Computed values

At the r2SCAN+rVV10 level, La8P3Se5 (#166) shows a ΔE_f of -2.17 eV atom⁻¹.
At the r2SCAN meta-GGA level, Au6ZnIn (#69) shows a L* (CIELAB colour) of 90, a redness (a*) of -3, a CIELAB b* (+ yellow, − blue) of 21 and a C* value in CIELAB color space of 21.
At the r2SCAN meta-GGA level, RbF·H2O (#62) shows an E above hull of 0.0 meV atom⁻¹, an E_coh per atom of 3.63 eV atom⁻¹ and a D_calc of 2.94 g/cm3.
According to r2SCAN meta-GGA, Cu4TeSe5 (#59) has a per-atom electron population of the occupied Se(4p) states of 4.4 and a Se 4p-band center vs. E_F (occupied states) of -3.61 eV.